Calculated properties

According to DFT-r2SCAN, Au$_{4}$BrK$_{5}$Se$_{8}$ (P4/m) has a mass per unit volume of 5.45 g/cc and a cohesive energy E$_{c}$ of 3.00 eV per atom.
According to r2SCANh, beta-FeO$_{4}$S has an E$_{g}$ (r2SCANh) of 3.06 eV and an E$_{g}$,dir − E$_{g}$ (r2SCANh) of 0.00 eV.
According to r2SCAN+D4, HfI$_{5}$Nb (P$\bar{1}$) has a magnetic moment of 0.00 μB per atom.
At the DFT-PBEsol level, O$_{2}$Os (C2/m) shows a mass per unit volume of 11.81 g/cc and a N(E$_{F}$) of 0.57 per eV per atom. Experiment gives O2Os (tetragonal, P42/mnm) a density of 11.4 g/cm³ (298 K).
At the the Bethe-Salpeter equation (on r2SCAN's bands, from HSE06's gap) level, AgBr$_{3}$Ca (P$\bar{3}$m1) (gap: HSE06) shows a first bright exciton energy (based on the HSE06 gap) of 2.27 eV.
According to r2SCAN+U, CoCuO$_{7}$P$_{2}$ (P1) has an E$_{f}$ of -2.00 eV per atom.
According to DFT-HSE06, AuCl (P42/ncm) has a theoretical band gap of 2.97 eV.
According to r2SCAN+rVV10, ClLuO (P4/nmm) has a mass per unit volume of 7.93 g/cc, an energy above the lowest-energy combination of other phases of 49 meV atom⁻¹ and a cohesive energy E$_{c}$ of 6.32 eV per atom.
At the DFT-r2SCAN level, NiS$_{8}$Zr$_{4}$ (F$\bar{4}$3m) shows an E$_{f}$ of -1.63 eV per atom.
At the DFT-r2SCAN level, CdGa$_{2}$La$_{2}$ (P4/mbm) shows a mass per unit volume of 6.68 g/cc, an energy above the lowest-energy combination of other phases of 57 meV atom⁻¹, a cohesive energy E$_{c}$ of 3.51 eV per atom and a N(E$_{F}$) of 0.84 per eV per atom.
At the DFT-r2SCAN level, V3B2P2 (P63/mmc) (no spin) shows an E$_{f}$ of -0.86 eV per atom.
According to DFT-PBE, LiNaO$_{4}$W (Imma) has a volume per atom of 12.8 Å^3/atom.
According to r2SCAN+rVV10, BP$_{2}$ (Cmc2$_{1}$) has a magnetic moment of 0.00 μB per atom.
According to DFT-HSE06, IrRhSn$_{2}$Ta$_{2}$ (P$\bar{4}$m2) has a theoretical band gap of 1.52 eV.
At the DFT-r2SCAN level, FNaO$_{5}$V$_{2}$ (I2$_{1}$2$_{1}$2$_{1}$) shows a volume per atom of 13.8 Å^3/atom.
At the an optimally tuned hybrid (PBE-based, with a spin-orbit correction) level, HfMg$_{2}$O$_{4}$ (Imma) shows an offset of the lowest direct gap above the band gap, calculated with the optimally tuned hybrid of 0.01 eV.
At the r2SCAN+rVV10 level, BeGeMnTe$_{4}$ (I$\bar{4}$) shows a theoretical band gap of 0.35 eV.
At the DFT-r2SCAN level, NaLi2PO4 (Cmc21) shows an E$_{f}$ of -2.48 eV per atom.
At the DFT-r2SCAN level, NbReSi$_{4}$ (P4/mmm) shows a volume per atom of 13.7 Å^3/atom.
At the r2SCAN+rVV10 level, GdI$_{2}$O$_{4}$Tc (I$\bar{4}$m2) shows a mass per unit volume of 4.88 g/cc, an energy above the lowest-energy combination of other phases of 102 meV atom⁻¹ and a cohesive energy E$_{c}$ of 4.97 eV per atom.
At the DFT-r2SCAN level, cubanite (CuFe$_{2}$S$_{3}$) shows an E$_{f}$ of -0.56 eV per atom.
According to PBEsol+DMFT at 600 K with a fixed double counting, MnNiBe2 (Fm-3m) (double counting: fixed, kelvin: 600) has a magnetic-ion character at the poorer band edge in DMFT, set to 0 if gapless or if a wide band determines the gap of 0.0 %.
According to DFT-r2SCAN, Al$_{4}$Co$_{2}$MoZn (I4/mmm) has a magnetic moment of 0.00 μB per atom.
According to DFT-PBE, CaCu4P2 (R-3m) has a volume per atom of 15.1 Å^3/atom.
According to DFT-PBE, Cs$_{2}$Se$_{4}$Zn$_{3}$ (Ibam) has a mass per unit volume of 4.79 g/cc, an energy above the lowest-energy combination of other phases of -28 meV atom⁻¹ and a cohesive energy E$_{c}$ of 2.62 eV per atom.
At the DFT-PBE level, Br$_{4}$Mg$_{3}$Se (I2$_{1}$2$_{1}$2$_{1}$) shows a mass per unit volume of 2.46 g/cc, an energy above the lowest-energy combination of other phases of 50 meV atom⁻¹ and a cohesive energy E$_{c}$ of 2.98 eV per atom.
At the r2SCAN+rVV10 level, BiCl$_{6}$Cs (R$\bar{3}$) shows a magnetic moment of 0.00 μB per atom.
According to r2SCAN+rVV10, BaRaTe$_{4}$ (I422) has a volume per atom of 40.0 Å^3/atom.
At the r2SCAN+rVV10 level, CsAgZrSe3 (Cmcm) shows a volume per atom of 27.7 Å^3/atom.
According to DFT-r2SCAN, Cu$_{2}$ReTi$_{2}$ (I4/mmm) has a volume per atom of 13.9 Å^3/atom.
According to HSE06 with spin-orbit coupling, Rb2LuYO4 (P-3m1) has a ΔE$_{g}$ (smallest vertical gap minus band gap, HSE06 with SOC) of 0.00 eV and a SOC-induced band gap narrowing (HSE06) of 0.05 eV.
At the DFT-PBE level, K2PdCl6 (P4/mnc) shows a theoretical lowest direct bandgap of 1.28 eV.